DFT results

bare Mo(110) versus α-cristobalite SiO2(101) with 4.9 NH2 per nm², initial uptake of MoOCl4 with no inhibitor, p_precursor = 10 Pa / transition-state theory on rev-vdW-DF2//r2SCAN+rVV10 (no better than guessing on published processes) (remark: this method missed its lab check on sticking probabilities; first steps on ideal surfaces, not a film's selectivity; the slab has a lower form; this approach missed its lab check on selectivity; uptake on Mo(110) may be too high) / log10 of the uptake rate on Mo(110) over that on aminated cristobalite (250 °C): 2.6 / log10 of the uptake rate on Mo(110) over that on aminated cristobalite (400 °C): 3.2 / log10 of the uptake rate on Mo(110) over that on aminated cristobalite (550 °C): 3.6